Simulation summary

NaPuH2Br8 (P-1) was studied in r²SCAN+rVV10, where its quadrupole coupling size (H) equals 0.123 MHz and its highest NQR line (H) equals 0.093 MHz.
CaPd2Ga5 (Immm) was studied in r2SCAN, where its quadrupole coupling size (Pd) equals 39.3 MHz and its highest NQR line (Pd) equals 10.9 MHz.
LaN2 (C2/c, monoclinic) was studied in r2SCAN, where its quadrupole coupling size (N) equals 0.921 MHz and its highest NQR line (N) equals 0.879 MHz.
Cs2Li2UTe4 (C2/m, monoclinic) was studied in r²SCAN+rVV10, where its quadrupole coupling size (Li) equals 0.034 MHz and its highest NQR line (Li) equals 0.018 MHz.
Sc3Mo2Si3 (P6_3/mcm, hexagonal) was studied in r2SCAN, where its quadrupole coupling size (Mo) equals 3.97 MHz, its highest NQR line (Mo) equals 1.19 MHz, its field gradient Vzz (Si) equals 3.37 ×10²¹ V/m² and its field gradient's asymmetry (Si) equals 0.03.
Within r²SCAN+U, KPu2I6 (P-31m) is found to have a quadrupole coupling size (I) of 217 MHz and a highest NQR line (I) of 64.8 MHz.
Within r2SCAN, SrZrNi10 (Pmmm, orthorhombic) is found to have a quadrupole coupling size (Zr) of 38.7 MHz and a highest NQR line (Zr) of 11.5 MHz.
CoNiGa2 (P4/mmm) was studied in r2SCAN, where its quadrupole coupling size (Ni) equals 1.57 MHz, its highest NQR line (Ni) equals 0.787 MHz, its field gradient Vzz (Ga) equals 1.11 ×10²¹ V/m², its field gradient's asymmetry (Ga) equals 0.35, its quadrupole coupling size (Ga) equals 4.58 MHz and its highest NQR line (Ga) equals 2.34 MHz.